Simulation summary

Formula  Symmetry  System  Functional  Remark  Result
SrCa8Pd6(0001)  R-3  12.0 Å film  SCAN+rVV10  -  electron work function 2.63 eV
ScBiO3(100)  Pnma  11.7 Å film  HSE06  -  calculated energy gap 3.37 eV
delta-lithium aluminate(110)  -  9.6 Å film  LAK  -  E_vac − E_VBM 6.02 eV
Si2Te  -  sheet  r2SCAN+SOC  -  calculated energy separation between the highest filled and lowest empty states 0.049 eV
RuCoNiCu2Al5  Amm2  -  LDA  -  DOS near EF (about ±0.4 eV) 0.337 states/eV per atom; highest spin moment of any atom 0.000 Bohr magnetons
MnIrSi2  C2/m  -  r2SCAN  -  elastic-constant Debye temperature TD 464.5 K
Sn3Si13  Pm  lead at the tin position (Pb_Sn) (site 2 of 3), 1 in 6  r2SCAN-L  -  calculated energy separation between the highest filled and lowest empty states 0.102 eV
SrCaCl4  Cmmm  -  HSE06  -  volume per atom 31.3 Å³/atom
TiMo3C2N2  P-6m2  neutral molybdenum-site vacancy (V_Mo) (next to 3 C and 3 N), 32-atom cell, from the pure elements  rMS-RPBEl  doubtful: it includes the strain energy of another functional's geometry  formation energy 2.57 eV
MgB  R-3m  neutral B vacancy, 52-atom cell  PBEsol  -  DOS near EF (about ±0.4 eV) 0.206 states/eV per atom
CaYRhGa  Amm2  -  r2SCAN  -  volume per atom 23.2 Å³/atom
Sr2Cu3InSn4  P-4m2  lithium at the copper position (Li_Cu) (5-fold site), 1 in 12  SOGGA11  -  DOS near EF (about ±0.4 eV) 0.331 states/eV per atom
Y2ScAg  P4/mmm  cadmium at the scandium position (Cd_Sc), 1 in 8  r2SCAN  -  lattice parameter a 3.575 Å; c 8.233 Å; doped-site bond distance d_avg, averaged over the 12 nearest neighbours 3.450 Å; ΔV_atom/V_atom -1.190 %
Zr4GaPN2  P-6m2  O substituting for N, 1 in 8  HSE06  -  substitution energy -0.95 eV
Bi2Sb4STe8  Cm  -  r2SCAN+D3(BJ)  -  volume per atom 32.6 Å³/atom
SrPbCdO2Cl2  Cm  neutral Pb-on-Cd antisite, 28-atom cell, from the pure elements  HSE06  doubtful: it includes the strain energy of another functional's geometry  formation energy 0.98 eV
Hf3Zr2S8Te2  Cm  ultrathin sheet, 2 layers  rVV10  -  calculated energy gap 0.00 eV
SrMnSn  P4/nmm  neutral Sr vacancy, 24-atom cell, from the pure elements  r2SCAN+rVV10  doubtful: it includes the strain energy of another functional's geometry  formation energy 3.07 eV
Pd5Ni7  C2/m  -  PBEsol+DMFT  -  calculated energy gap 0.00 eV
BaCa3Pd  I4mm  -  PBEsol  without LO-TO splitting  top zone-centre optical mode 191 cm⁻¹
Ti2MoAl8Ni  P3m1  -  LDA  -  DOS near EF (about ±0.4 eV) 0.608 states/eV per atom
TiTa2Si2  P4/mbm  aluminum at the silicon position (Al_Si), 1 in 12  HSE12  -  DOS near EF (about ±0.4 eV) 0.190 states/eV per atom
VNi4Ga  P-1  -  r2SCAN  -  volume per atom 11.2 Å³/atom
thorium disulfide  Fm-3m  -  LAK  -  calculated maximum bandgap in the neighbourhood of the Fermi energy 3.152 eV; calculated energy separation between the highest filled and lowest empty states 3.152 eV
Ge7S3SeTe3  P1  neutral Se-on-S antisite (site 2 of 3), 70-atom cell  PBEsol  -  mean radial displacement of the defect's first coordination shell (positive outward) 0.066 Å; largest displacement of a host atom 0.117 Å
Cd2HgTe3  P3m1  neutral mercury-site vacancy (V_Hg) (site 1 of 2), 36-atom cell  HSE06  doubtful: the k-mesh, or the interpolation on it, may be too coarse  calculated maximum bandgap in the neighbourhood of the Fermi energy 0.672 eV
Ba3PbO4  Amm2  -  SevenNet-l3i5+D3(BJ) (machine-learned potential)  doubtful: the cell and its end members may not have kept one structure  formation energy referenced to the Pbcm phases of PbO and BaO -25.14 meV per atom
La3Ag2Al7  R-3m  neutral La vacancy (20-fold site), 48-atom cell  r2SCAN  -  DOS near EF (about ±0.4 eV) 0.411 states/eV per atom
tetragonal strontium titanate  I4/mcm  niobium at the titanium position (Nb_Ti), 1 in 8  r2SCAN  -  substitution energy 1.34 eV
V2GaC  P63/mmc  (10-10) surface, 12.6 Å film  rev-vdW-DF2  -  DOS near EF (about ±0.2 eV) 0.765 states/eV per atom
VPt4  I4/m  -  r2SCAN  -  volume per atom 14.8 Å³/atom
YMoO3  Pnma  -  HISS  not the ground state  calculated energy gap 2.75 eV